## hydrogen-terminated silicon (110) surface with one H atom on each topmost Si, reaction Si-H* + SiMe3(NMe2) → Si-NMe2* + SiHMe3 (SiMe3(NMe2) = (dimethylamino)trimethylsilane), cell footprint 1.25 nm²
r²SCAN+rVV10 results
product-state length of the newly formed Si–N bond: 1.74 Å